Computed values

| Crystal | Space group | System | Theory | Remark | Result |
|---|---|---|---|---|---|
| amorphous In-Ga-Zn oxide (In:Ga:Zn = 2:2:1) | - | O atom (bonded to 3 In and 1 Ga; to 3 In without the defect; 3.15 Å from the defect) at interstitial H (charge -1; as a hydroxyl; nearest metals Ga at 2.4 Å, In at 2.6 Å, In at 2.7 Å, In at 3.2 Å and In at 3.2 Å) | r2SCAN | not checked against measurements; a learned potential made the glass; metals trap two of the electrons, and in HSE06 such forms are almost never as stable as charge +1; includes a lasting rearrangement of the glass; without the cell's charged background, about 0.2 eV higher per unit of positive charge; with the core hole its sign may differ | O 1s BE shift (initial state only) vs. mean O BE of the defect-free film -0.07 eV; change in the atom's initial-state O 1s binding energy on introducing the defect 0.30 eV |
| Hf$_{0.5}$Zr$_{0.5}$O$_{2}$:(Gd,Ta) in the polar Pca2₁ phase, on 12.5% and 12.5% of cation sites respectively | - | stress-free, one quasi-random Hf12Zr12Gd4Ta4O64 cell, uniform polarization reversal with oxygen crossing the cation planes, through Pbcm | HSE06 on r2SCAN+rVV10 geometries | 4f levels left out | calculated E$_{gap}$ (at the transition state) 5.03 eV |
| H_O substitutional defect in an Ru(0001)/amorphous HfO$_{2}$/Ru(0001) metal-insulator-metal stack | - | 1.0 Å from the electrode's outer plane at interface 1, at a site bonded to 3 Hf + 1 Ru, 10.5×10¹³ per cm² | PBEsol | one site in one model; the defect moves or rebonds away from this site; not checked against measurements | formation energy with the electron reservoir at the electrode Fermi level and H$_{2}$ and O$_{2}$ molecules as the atomic reservoirs 3.25 eV |
| bare Ag(111) substrate | - | ordered monolayer of the thiol C6H6S (R-SH → RS* + ½ H2, R = phenyl), 3.47 molecules per nm², 1 per cell | rev-vdW-DF2 | not checked against measurements | φ (uncoated substrate) 4.80 eV |
| the reaction Al(CH3)2(Cp)* → Al(CH3)2* + (Cp)* on Al-terminated RuAl(100) | - | - | harmonic transition-state theory on rev-vdW-DF2 | this method missed its lab check on barriers | log10 k$_{f}$(200 °C) in s⁻¹ 11.6; log10 k$_{f}$(300 °C) in s⁻¹ 11.9; log10 k$_{f}$(400 °C) in s⁻¹ 12.2; log10 of the backward rate constant in site⁻¹ s⁻¹ at 300 °C and unit coverages 11.7; common logarithm of the reaction probability per molecule striking the surface from the gas at 300 °C 0.0 |
| otherwise hydrogen-covered silicon (110) face | - | band of the bend of SiH bonded to Ge and two Si (2 modes per cell) at the reacting site before the step SiH2Cl2(g) → SiH2Cl* + Cl* (at two bonded surface atoms (bare Ge and bare Ge)), 1.3 nm² cell | r2SCAN+rVV10 | - | intensity-weighted mean harmonic frequency 614 cm-1; harmonic wavenumber ν̃ of the deuterated analogue (D instead of H) 454 cm-1 |
| the gas-phase dissociative electron attachment e⁻ + Se(NMe2) → Se⁻ + NMe2 | - | - | PBE0-D3(BJ)//ωB97X-D3(BJ) | not checked against measurements | thermodynamic threshold energy at 0 K 0.52 eV |
| hexagonal Zr$_{5}$CuSb$_{3}$ | P6$_{3}$/mcm | r2SCAN structure | HSE06 + Boltzmann transport with a constant relaxation time | the same calculation in r2SCAN missed its lab check on Hall coefficients for a constant mean free path; so anisotropic that a polycrystal's value can lie far from the mean | ordinary Hall coefficient R$_{0}$ at 295 K in a weak field parallel to a (negative for electron-like carriers) 4.85 ×10⁻¹⁰ m³/C; low-field ordinary Hall coefficient R$_{H}$ at 295 K for B ∥ c -15.2 ×10⁻¹⁰ m³/C; directionally averaged low-field Hall coefficient R$_{0}$ at T = 295 K -1.82 ×10⁻¹⁰ m³/C |
| amorphous SiO$_{2}$ with 4.1 OH/nm² | - | reaction [C7H17NO2Si]H* + MoO2Cl2 → [C7H17NO2Si]MoO2Cl* + HCl at a full inhibitor layer of (3-aminopropyl)triethoxysilane (bound by APTES + H* → SiC7H18NO2* + C2H6O; 1.4 per nm²), 1.45 nm² cell, gas at 10 Pa | transition-state theory on optB88-vdW//r2SCAN+rVV10 | not checked against measurements; one patch of a glass that a learned potential made; the slab has a lower form; with estimated vibrations | lg(k/s⁻¹) for the reaction starting from the adsorbed state, 400 °C 5.0 |
| t-Hf$_{0.5}$Zr$_{0.5}$O$_{2}$ (space group P42/nmc) with 12.5% W on the cation sublattice and 6.25% compensating cation vacancies per cation site | - | stress-free, one quasi-random Zr14Hf12W4O64 cell | PBEsol | not checked against measurements; the tetragonal cell is distorted, and is tetragonal only on average | ε$_{∞}$ (mean) 5.46 |
| bare CoSi2(111), ending in a Si-Co-Si trilayer | - | surface Si atom (bonded to 3 Co and 3 Si, and to O of the adsorbate; 0.1 Å above the adsorbate-free surface's top heavy atom) beside intact adsorbed acetone, coverage 0.91 per nm² | r2SCAN+rVV10 | a bond of the surface opens | smallest bond length d(Si–Co) 2.21 Å; largest bonded Si–Co distance 2.37 Å; lower end of the Si–Si bond-length range 2.46 Å; largest bond length d(Si–Si) 2.58 Å; Si–O bond length to the adsorbate 1.67 Å |
| B segregated at the fcc Rh Σ5 (210)[001] symmetric tilt GB | - | interstitial, 6.19 solute atoms per nm² | LAK + Landauer transport | the same calculation in r2SCAN missed its lab check on pure metals' clean boundaries; the solute changed the boundary's structure; may not be converged | impurity-induced excess boundary resistance (resistance × area) 0.078 fΩ m²; ASR (area-specific resistance) 0.379 fΩ m²; average reflection probability R 47.4 %; areal Landauer conductance 1.249 ×10¹⁵ S/m² |
| hydroxylated alpha-phase Al$_{2}$O$_{3}$ (0001) with 15.3 × 10¹⁴ bridging OH groups per cm² | - | I atom (bonded to Ti; accepting 2 H bonds from O; one of 4 alike) of intact adsorbed TiI4, coverage 0.73 per nm² | r2SCAN ΔSCF on r2SCAN+rVV10 geometries | its lab check passed, but had no case like this | I 3d5/2 core-level binding energy (CLBE, from the surface's pre-adsorption vacuum level, aligned to one measured peak) 622.82 eV |
| polar Pca2₁ phase of HfO$_{2}$ with 12.5 cat.% Te | - | stress-free, one quasi-random Hf28Te4O64 cell | HSE06 on r2SCAN+rVV10 geometries | not checked against measurements | calculated E$_{gap}$ (counting any defect levels) 4.56 eV |
| second intermediate in the aqueous cleavage of the Si-O bond of Si(OH)2F-OSiH3 (a cluster model of SiO2) by water | - | 3 further explicit waters, in pure water, associative path; at this point: adduct | ωB97M-V/SMD//B3LYP-D4 | - | Wiberg index of the scissile Si–O bond to the leaving group 0.67; intrinsic atomic orbital partial charge on the central silicon atom 1.91 e; intrinsic atomic orbital (IAO) charge of the departing oxygen -1.03 e |
| InGaZnO$_{4}$ in the amorphous state | - | In atom (with a share of the trapped electrons; neighbours O at 2.14, 2.17, 2.18 and 2.23 Å; nearest metal In at 2.70 Å; 1.75 Å from the defect) at an O vacancy (charge 0; the missing O was bonded to 2 In and 1 Zn; nearest metals In at 1.8 Å, In at 1.8 Å, Zn at 2.9 Å, Zn at 3.4 Å and Ga at 3.6 Å) | r2SCAN | not checked against measurements; a learned potential made the glass; with the core hole its sign may differ | In 1s BE shift (initial state only) vs. mean In BE of the defect-free film -0.30 eV; change in the atom's initial-state In 1s binding energy on introducing the defect 0.47 eV |
| H-transfer step from adsorbed CH$_{3}$CH(CH$_{3}$)CHC(CH$_{3}$)CH$_{3}$ to the Ru(10$\bar{1}$5) surface, CH$_{3}$CH(CH$_{3}$)CHC(CH$_{3}$)CH$_{3}$* → CH$_{3}$C(CH$_{3}$)CHC(CH$_{3}$)CH$_{3}$* + H* | - | - | rev-vdW-DF2 | not checked against measurements | reaction energy with each species adsorbed separately -0.55 eV |
| Sr–S bond in gas-phase SrS | - | - | r2SCAN-D4//ωB97X-D3(BJ) | not checked against measurements | bond cleavage energy at 0 K 4.01 eV |
| the reaction SiBrCH3* → SiCH3* + Br* on Si-terminated Mo3Si(110) | - | - | rev-vdW-DF2 | - | d(Si–Br) at the transition state for the bond being cleaved 2.87 Å; TS imaginary mode frequency with a frozen slab (absolute value) 126 cm-1; net Bader charge of the adsorbate at the transition state -0.33 e; ZPVE correction to the forward barrier height -0.02 eV |
| breakdown of surface-bound Al(N(CH$_{3}$)$_{2}$)F$_{2}$ into AlF$_{2}$ and N(CH$_{3}$)$_{2}$ adsorbates on the aluminum-terminated (110) face of γ-phase TiAl | - | - | rev-vdW-DF2 | this method puts whole depositions too far uphill | reaction energy with each species adsorbed separately 0.49 eV |
| niobium indium carbide MAX phase | - | r2SCAN structure | PBEsol + Boltzmann transport with a constant mean free path | the same calculation in r2SCAN missed its lab check | apparent carrier conc. n$_{Hall}$ at 295 K (from magnitude of avg. R$_{H}$) 4.56 ×10²² cm⁻³; Hall mobility at 295 K divided by the mean free path in nm 0.931 cm2/V·s |
| nitrogen substituting for oxygen in amorphous indium gallium zinc oxide (In:Ga:Zn = 3:1:1) | - | at an O site originally bonded to Zn at 2.07 Å, In at 2.12 Å, In at 2.16 Å, In at 2.22 Å, Fermi level at the conduction band minimum, against ½N2 and ½O2 | HSE06 | a learned potential made the glass; not checked against measurements, and a related check on crystals missed; one site in one model | E^f (q = +1) 5.63 eV; E^f (q = -1) 3.98 eV |
| gaseous InF2I | - | name: difluoroiodoindium | ωB97M-V//ωB97X-D3(BJ) | not checked against measurements | IE_v 10.61 eV; adiabatic IE 10.10 eV; EA (adiabatic) 2.41 eV |
| a-In–Ga–Zn–O with cation ratio In:Ga:Zn = 5:1:6 | - | O atom (bonded to 1 In and 3 Zn; 3.54 Å from the defect) at interstitial H (charge +1; as a hydroxyl; nearest metals In at 2.6 Å, In at 2.6 Å, In at 2.7 Å, In at 2.8 Å and Zn at 3.5 Å) | LAK on r2SCAN geometries | such values missed their lab check; a learned potential made the glass; includes a lasting rearrangement of the glass | ¹⁷O quadrupole coupling constant (C_Q) -1.22 MHz |